## MgCdZn2Se4 in Cm, monoclinic, antimony incorporated on the selenium sublattice (Sb(Se)) (next to 1 Cd, 1 Mg and 2 Zn), 1/16 substitution
DFT (PBEsol) results
remark: doubtful: it relaxed to a cell whose proportions differ from the given one's by over 8%
net spin magnetic moment per cell: 1 Bohr magnetons
maximum site-projected spin moment: 0.235 Bohr magnetons

## BaSi4O9 in P-6c2, In substituting for Si (6-fold site), 1 in 8
vdW-DF-cx results
calculated widest DOS gap near the Fermi level EF: 4.352 eV
calculated energy separation between the highest filled and lowest empty states: 0.000 eV

## HfZrW2C4 in C2/m, monoclinic, neutral vacant hafnium site (Va(Hf)), 32-atom supercell, referenced to the pure elements
r2SCAN meta-GGA results
energy of formation: 4.3 eV

## Nb2Mn3Ir in P6_3/mmc, hexagonal, neutral antisite manganese on the niobium sublattice (Mn(Nb)), 36-atom supercell, referenced to the pure elements
r2SCAN+rVV10 results
remark: doubtful: it includes the strain energy of another functional's geometry
energy of formation: -0.9 eV